| compound | symmetry | system | functional | remark | result |
|---|---|---|---|---|---|
| Ba₂NiO₄ | I4/mmm | - | HSE06 | - | DOS near EF (about ±0.4 eV) 0.390 states/eV per atom |
| Ga₃N₂P | R3 | neutral oxygen in an interstitial position (Oᵢ), 24-atom cell, chemical potentials of the pure elements | HSE06 | doubtful: it includes the strain energy of another functional's geometry | ΔEf -0.47 eV |